According to PET-MAD-S 1.6+D3(BJ) (machine-learned potential), the (110) surface of TaOsSb (F-43m) (8.7 Å film) has a γ_surf of 2.5 J m-2.

At the rev-vdW-DF2 level, Ge8Ru2AsP7 (P1) (middle impurity pair) (remark: doubtful: it includes the strain energy of another functional's geometry) shows a pair interaction energy (negative = attractive) of 0.041 eV.

At the DFT-PBEsol level, a (100) film of InAlO3 (about 10 Å thick (on the ordered crystal's own axes), with Se for the outermost O) shows an average nearest-neighbor distance of 1.985 Å, a thickness between the outermost atoms of 11.35 Å and a shortest interatomic distance between a substituted site and the remainder of the film of 2.500 Å.

At the DFT (LDA) level, CdSnSCl2 (Cmcm) shows a hole effective mass (harmonic mean over directions) of 1.234 m_e, a Hill shear modulus of 18.44 GPa, a Young's modulus E in the Hill approximation of 48.20 GPa and a Poisson's ratio (Voigt–Reuss–Hill average) of 0.307.